Calculations on a surface Ru atom (bonded to H, 6 Al and 4 Ru; 0.1 Å above the adsorbate-free surface's top heavy atom) beside intact adsorbed Pt(MeCp)Me3 on pristine RuAl(110) (coverage 1.00 × 10¹⁴ cm⁻²) with PBEsol ΔSCF on r2SCAN+rVV10 geometries (remark: its lab check passed, but had no case like this; partly dissociated, with a bond stretched by over 18%; at best metastable, as a reacted form is lower) yield a core-level Ru 3d5/2 binding-energy shift (relative to the substrate's own line) of -0.12 eV.